Simulation summary

compound & symmetry & case & functional & lithium vacancy migration energy [eV] \\
\hline
LiMgH$_3$ & R3c & ion: Li, by: vacancy, directions: 1 & r2SCAN (on a learned potential's structures, which DFT didn't relax again where its forces were small, with any size correction from that potential's own relaxations) & 0.81 \\